Computed values

crystal & symmetry & case & method & remark & result \\
\hline
rhombohedral Al$_6$As$_7$Ga & R3, no. 146 & $\mathrm{V_{Al}}^{×}$ (site 2 of 2), supercell size: 56 atoms & DFT-PBEsol & doubtful & M$_{tot}$ per cell 0.310 μ_B; largest local spin magnetic moment μ$_{spin}$ 0.067 μ_B \\
scheelite-type LuO$_4$V & - & $\mathrm{Sn_{V}}$, 1/4 substitution & DFT-r2SCAN & - & M$_{tot}$ per cell 1 μ_B; largest local spin magnetic moment μ$_{spin}$ 0.145 μ_B \\
triclinic O$_7$P$_2$V & P1, no. 1 & neutral antisite vanadium on the P sublattice, supercell size: 40 atoms & v2-sregTM & - & M$_{tot}$ per cell 4.045 μ_B; largest local spin magnetic moment μ$_{spin}$ 0.977 μ_B \\
orthorhombic CuGeIrS$_4$ & Imma, no. 74 & $\mathrm{Ir_{Ge}}^{×}$, supercell size: 28 atoms & DD-r²SCANH & doubtful & M$_{tot}$ per cell 0.500 μ_B; largest local spin magnetic moment μ$_{spin}$ 0.039 μ_B \\
monoclinic FeC$_6$N$_6$H$_8$O$_2$ & C2/m, no. 12 & $\mathrm{Si_{N}}$ (next to 2 C), 1/12 substitution & rVV10 & - & M$_{tot}$ per cell 9 μ_B; largest local spin magnetic moment μ$_{spin}$ 3.558 μ_B \\
orthorhombic Al$_2$LaLuO$_6$ & Imm2, no. 44 & $\mathrm{V_{La}}^{×}$, supercell size: 40 atoms & DFT-PBEsol & - & M$_{tot}$ per cell 2.998 μ_B; largest local spin magnetic moment μ$_{spin}$ 0.438 μ_B \\
tetragonal Cd$_2$Mg$_3$Te$_6$Zn & P$\bar{4}$m2, no. 115 & $\mathrm{V_{Cd}}^{×}$, supercell size: 48 atoms & DFT-r2SCAN & doubtful & M$_{tot}$ per cell 0.215 μ_B; largest local spin magnetic moment μ$_{spin}$ 0.076 μ_B \\
trigonal CsFeO$_8$S$_2$ & P$\bar{3}$, no. 147 & $\mathrm{N_{O}}$ (2-fold site), N doping level: 12.5% & r²SCAN-L & not the ground state & M$_{tot}$ per cell 4 μ_B; largest local spin magnetic moment μ$_{spin}$ 3.301 μ_B \\
monoclinic Ca$_3$O$_8$V$_2$ & C2/m, no. 12 & $\mathrm{W_{V}}$, 1/8 substitution & r²SCAN+D3(BJ)-ATM & - & M$_{tot}$ per cell 1 μ_B; largest local spin magnetic moment μ$_{spin}$ 0.718 μ_B \\
W4STe7 & Pm & As substituting for Te (site 6 of 7), 1 in 14 & r²SCAN+rVV10 & doubtful: the moment doesn't fit the electron count, so bands are partly filled on this k-mesh & M$_{tot}$ per cell 0.750 μ_B; largest local spin magnetic moment μ$_{spin}$ 0.146 μ_B \\
monoclinic BNa$_3$S$_3$ & C2/c, no. 15 & $\mathrm{F_{i}}^{×}$, supercell size: 28 atoms & vdW-DF-cx & doubtful & M$_{tot}$ per cell 0.020 μ_B; largest local spin magnetic moment μ$_{spin}$ 0.004 μ_B \\
ZnTe & F-43m & Pt substituting for Zn, 1 in 16 & WC & doubtful: the moment doesn't fit the electron count, so bands are partly filled on this k-mesh & M$_{tot}$ per cell 0.885 μ_B; largest local spin magnetic moment μ$_{spin}$ 0.334 μ_B \\
wurtzite MgTe & P6$_3$mc, no. 186 & $\mathrm{Si_{Te}}$, 1/18 substitution & DFT-HSE06 & - & M$_{tot}$ per cell 2 μ_B; largest local spin magnetic moment μ$_{spin}$ 0.775 μ_B \\
orthorhombic CdCl$_3$Tl & Imma, no. 74 & $\mathrm{Hg_{Tl}}$, 1/6 substitution & AM05 & - & M$_{tot}$ per cell 0.999 μ_B; largest local spin magnetic moment μ$_{spin}$ 0.401 μ_B \\
AlCuCl$_{4}$ & I$\bar{4}$ & Ge$_{\mathrm{Al}}$ center, 1 out of 5 & PBEsol+D3(BJ) & - & M$_{tot}$ per cell 1 μ_B; largest local spin magnetic moment μ$_{spin}$ 0.149 μ_B \\
rhombohedral Br$_{12}$CoSc$_7$ & R$\bar{3}$, no. 148 & $\mathrm{Hf_{Sc}}$ (next to 5 Br and 1 Co), Hf doping level: 14.3% & DFT-r2SCAN & - & M$_{tot}$ per cell 1 μ_B; largest local spin magnetic moment μ$_{spin}$ 0.543 μ_B \\
ilmenite NiTiO3 & R-3 & K substituting for Ti, 1 in 8 & PBEsol+SOC & not the ground state & M$_{tot}$ per cell 12.98 μ_B; largest local spin magnetic moment μ$_{spin}$ 1.492 μ_B; magnitude of the largest atomic orbital magnetic moment 0.144 μ_B \\
hexagonal Pt$_2$ScZn$_3$ & P6/mmm, no. 191 & $\mathrm{Ti_{Sc}}$, 1/6 substitution & DFT-PBEsol & doubtful & M$_{tot}$ per cell 0.255 μ_B \\
zinc-blende BN & - & $\mathrm{Mn_{B}}$, 1/27 substitution & PBEsol+SOC & - & M$_{tot}$ per cell 3.998 μ_B; magnitude of the largest atomic orbital magnetic moment 0.005 μ_B \\
rhombohedral LaGaO3 & R-3c & Nd substituting for La, 12.5% Nd & PBEsol+SOC & - & M$_{tot}$ per cell 2.946 μ_B; largest local spin magnetic moment μ$_{spin}$ 2.791 μ_B; magnitude of the largest atomic orbital magnetic moment 3.098 μ_B \\
FeSi2 & Cmce & Ag substituting for Fe (site 2 of 2), 1 in 8 & DFT-r2SCAN & - & M$_{tot}$ per cell 3 μ_B; largest local spin magnetic moment μ$_{spin}$ 0.882 μ_B \\
rock-salt OZn & - & $\mathrm{N_{O}}$, N doping level: 25% & DFT-PBEsol & doubtful & M$_{tot}$ per cell 0.383 μ_B; largest local spin magnetic moment μ$_{spin}$ 0.140 μ_B \\
rhombohedral BaFe$_2$O$_8$P$_2$ & R$\bar{3}$, no. 148 & $\mathrm{As_{P}}$, 1/8 substitution & r²SCAN+rVV10 & - & M$_{tot}$ per cell 32 μ_B; largest local spin magnetic moment μ$_{spin}$ 3.619 μ_B \\
monoclinic Ca$_6$S$_5$ & C2/m, no. 12 & $\mathrm{Sb_{S}}$ (site 3 of 3), 1/15 substitution & r²SCAN+D3(BJ) & - & M$_{tot}$ per cell 1 μ_B; largest local spin magnetic moment μ$_{spin}$ 0.030 μ_B \\
Cu2CdSiS4 & Pmn21 & Cr substituting for Cd, 1 in 4 & r²SCAN+rVV10 & - & M$_{tot}$ per cell 4 μ_B; largest local spin magnetic moment μ$_{spin}$ 3.513 μ_B \\
trigonal ordered In$_{0.75}$Ga$_{0.25}$As & P3m1, no. 156 & $\mathrm{Sn_{Ga}}$, 1/4 substitution & DFT-PBEsol & doubtful & M$_{tot}$ per cell 0.169 μ_B; largest local spin magnetic moment μ$_{spin}$ 0.022 μ_B \\
trigonal Al$_5$AsInSb$_5$ & P3m1, no. 156 & $\mathrm{Ge_{Al}}$ (site 1 of 5), 1/20 substitution & r²SCAN+rVV10 & doubtful: the moment doesn't fit the electron count, so bands are partly filled on this k-mesh & M$_{tot}$ per cell 0.555 μ_B; largest local spin magnetic moment μ$_{spin}$ 0.086 μ_B \\
trigonal AcHgIO$_6$ & P312, no. 149 & $\mathrm{I_{i}}^{×}$, supercell size: 27 atoms & DFT-PBEsol & - & M$_{tot}$ per cell 1 μ_B; largest local spin magnetic moment μ$_{spin}$ 0.416 μ_B \\
Ba3MnSb2O6 & P-3 & K substituting for Ba (9-fold site), 1 in 9 & DFT-HSE06 & - & M$_{tot}$ per cell 14.69 μ_B; largest local spin magnetic moment μ$_{spin}$ 4.370 μ_B \\
GaV$_{2}$C MAX phase & - & Fe-on-vanadium substitution (Fe$_{V}$), 1 out of 16 & DFT-PBEsol & doubtful & M$_{tot}$ per cell 1.175 μ_B \\
trigonal C$_6$Mn$_2$N$_6$Ru & P$\bar{3}$1m, no. 162 & $\mathrm{V_{Mn}}^{×}$, supercell size: 30 atoms & r²SCAN+rVV10 & - & M$_{tot}$ per cell 3 μ_B; largest local spin magnetic moment μ$_{spin}$ 4.396 μ_B \\
4H-CSi & P6$_3$mc, no. 186 & $\mathrm{Li_{Si}}$ (site 1 of 2), 1/16 substitution & DD-RSH-CAM & doubtful & M$_{tot}$ per cell 0.500 μ_B; largest local spin magnetic moment μ$_{spin}$ 0.164 μ_B \\